Computed values

## RbLi2BiBr5Cl (P1)
DFT (LDA) results
remark: doubtful: it includes the strain energy of another functional's geometry
formation energy referenced to the R3̄ phases of RbLi₂BiCl₆ and RbLi₂BiBr₆: 0.027 meV/atom